DFT results

- α-cristobalite SiO2(101) with a single-silanol density of 4.9 nm⁻², band of the symmetric C-H stretch of CH3 bonded to N (4 modes per cell) at the reacting site after the step O-H* + HfCp(NMe2)3 → O-Hf(C5H5)(NMe2)2* + HNMe2, 1.6 nm² supercell: PBEsol (remark: the product may have lower forms) mean length of the stretching bonds 1.110 Å
- Si(001)-(2×1) surface terminated with hydrogen except at the reaction site, band of the Ge-Cl stretch of Cl bonded to Ge (one mode per cell) at the reacting site after the step SiH3Cl(g) → SiH3* + Cl* (at the two atoms of one dimer (bare Ge and bare Ge)), 2.4 nm² supercell: rev-vdW-DF2 (remark: the product may have lower forms) mean length of the stretching bonds 2.218 Å